formula  symmetry  system  experiment  method  remark  result
K2HgBr2Cl2  C2/m, No. 12  -  -  DD-r2SCANH  -  calculated electronic band gap 4.8 eV
c-boron nitride  -  +2.4% axial strain in the [001] direction  -  TM  -  energy difference ΔE with respect to the unstrained lattice 7.372 meV/atom; σ (uniaxial, tension positive) 17.35 GPa
CsTlO2  R-3m, No. 166  -  -  r²SCAN  doubtful  mh* (harmonic average over directions) 1.174 m_e
Yb2ScInO  P4/mmm, No. 123  -  -  WC  doubtful: the average over energy may be far from the value at the Fermi level itself, and can even change the other way  density of states within about 0.2 eV of the Fermi energy 2.982 states/eV per atom
PbSn3Te3Se  Amm2, No. 38  -  -  PBEsol  -  atomic volume 30 A^3/atom
Ca4PAsBr2  P2/m, No. 10  -  -  PBEsol  doubtful  electron effective mass 0.44 m_e
Al2In2P2AsSb  P1  -  -  PBEsol+D3  doubtful: it includes the strain energy of another functional's geometry  formation energy per atom -0.3 eV atom⁻¹
Cu3Rh  P63/mmc, No. 194  -  -  MS1  -  density of states within about 0.2 eV of the Fermi energy 0.835 states/eV per atom
SeO2 (selenium dioxide)  Aea2, No. 41  -  SeO2 (P42/mbc): formation enthalpy -230 kJ/mol (298 K)  r2SCAN+rVV10  -  formation energy per atom -0.6 eV atom⁻¹
BaMgBO3F  P-6, No. 174  -  -  PBEsol  without LO-TO splitting  maximum zone-center phonon frequency (no LO-TO splitting) 1230 cm^-1
VAu  Pmma, No. 51  with the lattice vectors of VPt  -  HSE06  -  wavenumber of the lowest-lying optical phonon at the Brillouin zone centre (negative if imaginary) 84.60 cm^-1
LaPt4Zn2  I4/mmm, No. 139  with the lattice vectors of LaNi4Zn2  -  PBEsol  -  density of states within about 0.2 eV of the Fermi energy 0.448 states/eV per atom